Calculated properties

LDA on PBEsol geometries predicts that randomly placed Mo atoms on Al sites in Mo3Al (space group Pm-3n) (3.1 per 100 lattice sites, or 12% of the Al sites) has a density of states at the Fermi level of 0.49 states/(eV atom).